DFT results

| crystal | system | method | remark | result |
|---|---|---|---|---|
| conversion of adsorbed AlCl₃ and adsorbed ScCl₃ into adsorbed AlCl₄ and adsorbed ScCl₂ on Al/Sc-terminated Al₃Sc(111) | - | RPBE//rev-vdW-DF2 | this method puts whole depositions too far uphill | reaction energy (each species adsorbed separately) 1.12 eV |
| the reaction SiHF* → SiF* + H* on Mo/Si-terminated tetragonal MoSi2(110) | - | r²SCAN+rVV10//rev-vdW-DF2 | not checked against measurements | reaction energy (each species adsorbed separately) 0.20 eV |
| CH₃NCH(ads) → CH₃NC(ads) + H(ads) on the Mo(111) surface | - | r²SCAN+rVV10//rev-vdW-DF2 | not checked against measurements | reaction energy (each species adsorbed separately) -0.42 eV |
| Cu₂O(100) surface bearing 5.6 bridging OH groups per nm², representing the native oxide of copper | reaction O-H* + MoCl5 → O-MoCl4* + HCl at a full inhibitor layer of acetic acid (bound by AcOH + OH* → C2H3O2* + H2O; 5.6 per nm²), less one molecule per cell,, in-plane cell area 1.43 nm² | optB88-vdW//r²SCAN+rVV10 | not checked against measurements; the separated products may be too high | reaction energy (from the separated reactants to the separated products) -0.77 eV |
| clean Ru(0001) | reaction RuO4 → RuO3* + O* at a full inhibitor layer of CF3COOH (bound by CF3COOH → C2O2F3* + ½ H2; 6.3 per nm²), less one molecule per cell,, in-plane cell area 1.57 nm² | optB88-vdW//r²SCAN+rVV10 | not checked against measurements; the inhibitors move aside, over an unknown barrier | reaction energy (from the separated reactants to the adsorbed products) -4.18 eV |
| a-Al₂O₃ with an OH site density of 7.2 sites/nm² | reaction O-H* + SiMe2Cl2 → O-SiMe2Cl* + HCl (SiMe2Cl2 = dichlorodimethylsilane), in-plane cell area 1.11 nm² | rev-vdW-DF2//r²SCAN+rVV10 | not checked against measurements; one patch of a glass that a learned potential made; the slab has a lower form | reaction energy (from the separated reactants to the separated products) -0.54 eV |
| the reaction SiHF3* → SiHF2* + F* on Si-terminated CoSi2(111) | - | optB88-vdW//rev-vdW-DF2 | not checked against measurements | reaction energy (each species adsorbed separately) -0.22 eV |
| Co(CH₂CHCH₂)(CO)(ads) → Co(CO)(ads) + CH₂CHCH₂(ads) on mixed-terminated (Al/Co) CoAl(110) | - | rev-vdW-DF2 | this method puts whole depositions too far uphill | reaction energy (each species adsorbed separately) 0.25 eV |
| clean W(110) | reaction [CH2O]* + HfCp2Me2 → Me* + [CH2O]Hf(C5H5)2Me* (HfCp2Me2 = bis(cyclopentadienyl)dimethylhafnium) at a full inhibitor layer of trimethoxy(propyl)silane (bound by Si(nPr)(OMe)3 → SiC5H13O2* + CH2O* + ½ H2; 2.0 per nm²), in-plane cell area 1.48 nm² | rev-vdW-DF2//r²SCAN+rVV10 | not checked against measurements | reaction energy (from the separated reactants to the adsorbed products) 0.65 eV |
| otherwise adsorbate-free Si(001)-2×1 at −1.5% in-plane strain | reaction BH2* → BH* + H* (decomposition of an adsorbed fragment; the group's H moves to a surface Si atom that is three or more bonds from its site, and its B atom bonds to a surface Si atom that is two bonds from its site) at the two atoms of one dimer (Si-BH2 and Si-H), in-plane supercell area 2.29 nm² | rev-vdW-DF2//r²SCAN+rVV10 | not checked against measurements; a state with two lone dangling bonds may have a lower, spin-polarized form; the initial surface has a lower form; the surface rearranged as it relaxed | reaction energy -0.55 eV |
| the reaction SiH3OC(CH3)(CHC(CH3)(O))* → acac* + SiH3* on Si-terminated IrSi(011) (axes b < a < c) | acac: acetylacetonate | rev-vdW-DF2 | not checked against measurements; a lower, chelated state may have been missed | reaction energy (each species adsorbed separately) -1.30 eV |
| reaction Ti(CH3CH(CH3)O)4* → Ti(CH3CH(CH3)O)3(CH3C(CH3)O)* + H* on N/Ti-terminated TiN(100) | - | RPBE//rev-vdW-DF2 | this method puts whole depositions too far uphill | reaction energy (each species adsorbed separately) 1.51 eV |